DFT results

Q: What does r2SCAN+rVV10 give for the band of the twist of NH2 bonded to Hf and Si (mixed with the wag of NH2 bonded to Hf and Si; the higher in wavenumber of 2 such; one mode per cell) at the reacting site after the step N-HfCl(NH2)2* + NH3 → N-Hf(NH2)3* + HCl (earlier: HfCl4 binds at N-H and loses Cl as HCl, then NH3 replaces the grafted group's Cl with NH2, releasing HCl (twice)) on β-Si3N4(0001) with 6.0 NH2 and 6.0 NH per nm² (1.5 nm² cell) (remark: not checked against measurements; the product may have lower forms)?
A: The infrared intensity (per cell, field normal to the surface) is 19 km/mol.

Q: What does rev-vdW-DF2 give for the band of the antisymmetric C-H stretch of CH3 bonded to N (2 modes per cell) at the reacting site before the step NMe2* → MeN=CH2* + H* (earlier: NMe2 is adsorbed alone) on adsorbate-free Mo(110) (1.1 nm² cell) (remark: not checked against measurements)?
A: The infrared intensity (per cell, field normal to the surface) is 1.7 km/mol.

Task: estimate the DFT-PBEsol result for the band of the torsion of OH bonded to Si (one mode per cell) at the reacting site before the step O-H* + O-MoO2Cl* → (O)2MoO2* + HCl (earlier: MoO2Cl2 binds at O-H and loses Cl as HCl) on Si(100)-2×1 saturated with one OH and one H per dimer (OH groups aligned on one side of the row) (1.2 nm² cell) (remark: not checked against measurements; another conformer than in r2SCAN+rVV10).
Answer: infrared intensity (per cell, field normal to the surface) 0.6 km/mol

Task: estimate the r2SCAN+rVV10 result for the band of the antisymmetric Si-Cl stretch of Cl bonded to Ru and Si (one mode per cell) at the reacting site after the step SiCl4 → SiCl3* + Cl* on bare Ru(0001) (1.0 nm² cell) (remark: not checked against measurements; the product may have lower forms).
Answer: infrared intensity (per cell, field normal to the surface) 0.0 km/mol

Q: What does DFT-PBEsol give for the band of the O-H stretch of weakly hydrogen-bonded OH bonded to Si (the lower in wavenumber of 2 such; 3 modes per cell) at the reacting site before the step O-SiMe3* + Al2Me6 → O-Al2Me5* + SiMe4 (earlier: SiMe3(NMe2) binds at O-H and loses NMe2 as HNMe2) on α-cristobalite SiO2(101) with 4.9 single silanols per nm² (1.6 nm² cell) (remark: not checked against measurements; rough, from few k-points)?
A: The infrared intensity (per cell, summed over both in-plane directions) is 1600 km/mol.

Task: estimate the DFT-PBEsol result for the band of the bend of OH bonded to two Al (the highest in wavenumber of 3 such; one mode per cell) at the reacting site after the step O-SiMe3* + Al2Me6 → O-Al2Me5* + SiMe4 (earlier: SiMe3(NMe2) binds at O-H and loses NMe2 as HNMe2) on hydroxylated α-Al2O3(0001), with 15.3 bridging OH per nm² (1.4 nm² cell) (remark: not checked against measurements; the product may have lower forms; rough, from few k-points).
Answer: infrared intensity (per cell, summed over both in-plane directions) 29 km/mol

Task: estimate the rev-vdW-DF2 result for the band of the rock of CH3 bonded to C (mixed with the C-C stretch of CH3 bonded to C; one mode per cell) at the reacting site after the step Ru(EtCp)2 → C14H17Ru* + H* (Ru(EtCp)2 dissociates at a C-H bond of an ethyl's CH3) on Ir(111), with a quarter layer of O in fcc hollows (2×2) (1.0 nm² cell) (remark: not checked against measurements; the product may have lower forms).
Answer: infrared intensity (per cell, field normal to the surface) 0.2 km/mol

Task: estimate the rev-vdW-DF2 result for the band of the antisymmetric C-H stretch of CH3 bonded to Si (6 modes per cell) at the reacting site after the step N-H* + SiMe3(NMe2) → N-SiMe3* + HNMe2 on m-HfO$_2$(001), aminated, with bridging NH$_2$ and bridging OH densities of 3.8 and 3.8 per nm² respectively (1.1 nm² cell) (remark: not checked against measurements; the product may have lower forms).
Answer: infrared intensity (per cell, field normal to the surface) 30 km/mol

Task: estimate the DFT-PBEsol result for the band of the skeletal bend at Al bonded to two Cl and two O (mixed with the In-O stretch of OH bonded to Al and In; one mode per cell) at the reacting site before the step O-H* + O-AlCl2* → (O)2AlCl* + HCl (earlier: AlCl3 monomer binds at O-H and loses Cl as HCl) on amorphous InGaZnO$_4$ with 6.9 OH/nm² (1.2 nm² cell) (remark: not checked against measurements; one small patch, and a learned potential made the glass; other bonds also changed, which the equation doesn't show; less sure, as it couples to atoms that were held; rough, from few k-points).
Answer: infrared intensity (per cell, summed over both in-plane directions) 93 km/mol